Simulation summary

crystal  case  functional  remark  dipolar hyperfine constant T for ⁴⁷Ti (A∥ = a$_{iso}$ + 2T) [MHz]
Al1 N1  Ti dopant on an Al site neighboring a S dopant on a N site, charge +1, spin 1/2, about Cs symmetry, nucleus: Ti with 4 N at 1.91 to 2.38 Å and 1 S at 2.36 Å, part of the defect and with the most spin  DD-PBE0 on HSE06 geometries  transition-metal guests' couplings missed their lab check; the orbital term is left out, and may be large  14.6
Mg1 O1  Ti dopant on a Mg site neighboring a Ga dopant on a Mg site, charge 0, spin 1/2, about C2v symmetry, nucleus: Ti with 6 O at 2.05 to 2.34 Å, part of the defect and with the most spin  DD-PBE0 on HSE06 geometries  transition-metal guests' couplings missed their lab check; this charge is never the stable one; the orbital term is left out, and may be large  15.6